Calculated properties

When an O atom (bonded to 3 In; to 3 In and 1 Ga without the defect; 3.22 Å from the defect) at interstitial H (charge -1; as a hydroxyl; nearest metals Ga at 2.5 Å, In at 2.6 Å, Ga at 2.7 Å, In at 2.7 Å and In at 3.5 Å) in amorphous In-Ga-O with In:Ga = 1:2 is calculated with HSE06 on r²SCAN geometries (remark: such values missed their lab check; a learned potential made the glass; metals trap two of the electrons, and in HSE06 such forms are almost never as stable as charge +1; includes a lasting rearrangement of the glass), the ¹⁷O quadrupolar coupling constant C_Q is 3.56 MHz.

We ran HSE06 on r²SCAN geometries on an O atom (bonded to 2 In and 1 Ga; 3.78 Å from the defect) at interstitial H (charge +1; as a hydroxyl; nearest metals Ga at 2.5 Å, Ga at 2.6 Å, In at 2.7 Å, In at 2.8 Å and In at 2.9 Å) in amorphous In-Ga-O with In:Ga = 2:1 (remark: such values missed their lab check; a learned potential made the glass) and found that its ¹⁷O quadrupolar coupling constant C_Q is 4.74 MHz.